Q: What does r²SCAN+rVV10 with HSE06 band edges give for the NiF2(100) [P42/mnm]/ScPdSb(110) [F-43m] heterointerface?
A: The hole barrier from NiF2 into ScPdSb is -3.74 eV and the electron barrier from ScPdSb into NiF2 is 1.85 eV.

Task: estimate the r²SCAN+rVV10 with HSE06 band edges result for the TlI(111) [Cmcm]/Si(111) [Fd-3m] heterointerface.
Answer: hole barrier from TlI into Si -0.751 eV and electron barrier from Si into TlI 0.384 eV

Q: What does r²SCAN+rVV10 with HSE06 band edges give for the GdScO3(100) [Pnma]/Ge(110) [Fd-3m] heterointerface, lattice match 2 (remark: 4f levels left out)?
A: The hole barrier from GdScO3 into Ge is -3.71 eV and the electron barrier from Ge into GdScO3 is 1.90 eV.

Task: estimate the r²SCAN+rVV10 with HSE06 band edges result for R-3c AlF3(01-12) on P41212 TeO2(100).
Answer: hole barrier from AlF3 into TeO2 -5.32 eV and electron barrier from TeO2 into AlF3 1.30 eV

Q: What does r²SCAN+rVV10 with HSE06 band edges give for F-43m GaAs(110) on Pm-3m BaSnO3(110)?
A: The hole barrier from GaAs into BaSnO3 is 3.19 eV and the electron barrier from BaSnO3 into GaAs is 1.91 eV.

Task: estimate the r²SCAN+rVV10 with HSE06 band edges result for the InSe(0001) [P63/mmc]/NdOCl(001) [P4/nmm] heterointerface (remark: 4f levels left out).
Answer: hole barrier from InSe into NdOCl 2.30 eV and electron barrier from NdOCl into InSe -2.51 eV

Task: estimate the r²SCAN+rVV10 with HSE06 band edges result for the GaBO3(10-14) [R-3c]/SrTiO3(110) [Pm-3m] heterointerface.
Answer: hole barrier from GaBO3 into SrTiO3 -1.07 eV and electron barrier from SrTiO3 into GaBO3 1.90 eV

Q: What does r²SCAN+rVV10 with HSE06 band edges give for the MgS(100) [Fm-3m]/YFeO3(100) [Pnma] heterointerface?
A: The hole barrier from MgS into YFeO3 is 1.11 eV and the electron barrier from YFeO3 into MgS is 1.31 eV.

Q: What does r²SCAN+rVV10 with HSE06 band edges give for Pnnm PtO2(100) on Fdd2 Ba3P4(100)?
A: The hole barrier from PtO2 into Ba3P4 is -1.05 eV and the electron barrier from Ba3P4 into PtO2 is -0.00866 eV.

Q: What does r²SCAN+rVV10 with HSE06 band edges give for the RbF(100) [Fm-3m]/SrTiO3(100) [Pm-3m] heterointerface?
A: The hole barrier from RbF into SrTiO3 is -2.53 eV and the electron barrier from SrTiO3 into RbF is 1.88 eV.

Q: What does r²SCAN+rVV10 with HSE06 band edges give for P-4m2 AlInP2(112) [zincblende (110)] on P-3m1 SrZn2As2(10-11)?
A: The hole barrier from AlInP2 into SrZn2As2 is -0.901 eV and the electron barrier from SrZn2As2 into AlInP2 is 0.198 eV.

Task: estimate the r²SCAN+rVV10 with HSE06 band edges result for Fm-3m Na2Se(111) on P63mc CdS(0001)A.
Answer: hole barrier from Na2Se into CdS -0.376 eV and electron barrier from CdS into Na2Se 0.379 eV